Simulation summary

Task: estimate the r²SCAN+rVV10 result for Ti2K6OS6 (P2_1/c, monoclinic).
Answer: effective hole mass 10° away from the [10−1] direction 38 m_e

Task: estimate the r²SCAN+rVV10 result for SbNS2Cl6 (Immm, orthorhombic).
Answer: b-axis hole mass mh,b 1.3 m_e, effective hole mass parallel to a 1.3 m_e and hole mass parallel to the c-axis 2.8 m_e

Task: estimate the r²SCAN+rVV10 result for NbBaFrS4 (P2_1/m, monoclinic).
Answer: b-axis hole mass mh,b 0.69 m_e, hole band mass in a direction inclined at 2° to [100] 3.0 m_e and mh at 2° to the (001) plane normal 25 m_e

Q: What does r²SCAN give for Cd2B2O5 (P-1)?
A: The effective hole mass 14° away from the [111] direction is 2.7 m_e, the effective hole mass 15° away from the [1−11] direction is 4.9 m_e and the hole band mass in a direction inclined at 19° to [100] is 41 m_e.

Task: estimate the r²SCAN+U result for PuNiCeO6 (P-31c, trigonal).
Answer: mh* (ab plane) 20 m_e and hole mass parallel to the c-axis 20 m_e

Q: What does r²SCAN give for Al2Ca3P4 (Pnnm, orthorhombic)?
A: The hole mass parallel to the c-axis is 0.24 m_e, the b-axis hole mass mh,b is 0.86 m_e and the effective hole mass parallel to a is 5.5 m_e.

Task: estimate the r²SCAN+rVV10 result for Ga2Te2S (Cc, monoclinic).
Answer: mh at 10° to [001] 0.21 m_e, mh* (10° from a*) 1.2 m_e and b-axis hole mass mh,b 3.3 m_e

Q: What does r²SCAN+rVV10 give for anti-K2NiF4-type Bi2Ca4O?
A: The mh* (ab plane) is 0.30 m_e and the hole mass parallel to the c-axis is 0.63 m_e.

Task: estimate the r²SCAN+rVV10 result for TaS2Br2 (P-1, triclinic).
Answer: mh at 3° to [001] 1.2 m_e, effective hole mass 25° away from the [1−10] direction 5.0 m_e and hole effective mass at 10° from the normal to the ac plane 11 m_e

Q: What does r²SCAN+rVV10 give for C12H30O24Sm2 (P-1, triclinic)?
A: The hole band mass in a direction inclined at 10° to [100] is 6.0 m_e and the effective hole mass along a direction 11 degrees from the crystallographic b axis is 29 m_e.

Task: estimate the r²SCAN result for K2NpO6 (C2/m, monoclinic).
Answer: hole mass parallel to the c-axis 1.4 m_e and b-axis hole mass mh,b 24 m_e

Task: estimate the r²SCAN+rVV10 result for C4H10Cl4S2Te (P21).
Answer: b-axis hole mass mh,b 2.2 m_e, effective hole mass 4° away from the [10−1] direction 3.6 m_e and effective mass of holes in the [101] direction 14 m_e

Task: estimate the r²SCAN+rVV10 result for Tl3Ac2PuSe6 (C2/m).
Answer: effective hole mass 3° away from the [10−1] direction 6.2 m_e, effective mass of holes in the [101] direction 20 m_e and b-axis hole mass mh,b 49 m_e

Task: estimate the r²SCAN result for perovskite RuPrO3.
Answer: effective hole mass parallel to a 1.7 m_e, hole mass parallel to the c-axis 2.0 m_e and b-axis hole mass mh,b 11 m_e

Q: What does r²SCAN+rVV10 give for C13H12FNO4 (P-1, triclinic)?
A: The hole band mass in a direction inclined at 17° to [100] is 2.6 m_e and the mh at 6° to [001] is 5.5 m_e.

Q: What does r²SCAN+rVV10 give for LaTlLi2Br6 (R3, rhombohedral)?
A: The mh* (ab plane) is 2.8 m_e and the hole mass parallel to the c-axis is 4.8 m_e.